Task: estimate the GGA-PBEsol result for Mg₃S₈Zn₅ in P3m1.
Answer: theoretical minimum direct energy gap 2.229 eV